{"compound": "BaMgAu", "space_group": "P-6m2", "system": "neutral Au on the Mg site (Au(Mg)), 24-atom cell", "method": "HSE06 hybrid DFT", "density of states N(E) averaged over approximately EF ± 0.4 eV [states/eV per atom]": 0.617}
{"compound": "YNi2In", "space_group": "P63/mmc", "system": "neutral Ni monovacancy (V(Ni)), 32-atom cell", "method": "HISS", "density of states N(E) averaged over approximately EF ± 0.4 eV [states/eV per atom]": 0.458}
{"compound": "W2Mo3AlN6", "space_group": "P3m1", "system": "neutral W monovacancy (V(W)) (site 2 of 2), 48-atom cell", "method": "BLYP", "density of states N(E) averaged over approximately EF ± 0.4 eV [states/eV per atom]": 0.524}
{"compound": "Ta2Nb9", "space_group": "C2/m", "system": "neutral Nb monovacancy (V(Nb)) (site 3 of 5), 33-atom cell", "method": "rev-vdW-DF2", "density of states N(E) averaged over approximately EF ± 0.4 eV [states/eV per atom]": 1.351}
{"compound": "CaCu2Zn2", "space_group": "I4/mmm", "system": "neutral Zn monovacancy (V(Zn)), 25-atom cell", "method": "GGA-PBEsol", "density of states N(E) averaged over approximately EF ± 0.4 eV [states/eV per atom]": 0.445}
{"compound": "Cu2HgSnS2Te2", "space_group": "Fmm2", "method": "AM05", "density of states N(E) averaged over approximately EF ± 0.4 eV [states/eV per atom]": 0.152}
{"compound": "Sc2HfPd9", "space_group": "P4/mmm", "system": "neutral Pd monovacancy (V(Pd)) (site 3 of 4), 24-atom cell", "method": "r2SCAN meta-GGA", "density of states N(E) averaged over approximately EF ± 0.4 eV [states/eV per atom]": 0.398}
{"compound": "Sr3YZn4", "space_group": "P4/mmm", "system": "neutral Zn vacancy (8-fold site), 32-atom cell", "method": "HSE06 hybrid DFT", "density of states N(E) averaged over approximately EF ± 0.4 eV [states/eV per atom]": 0.576}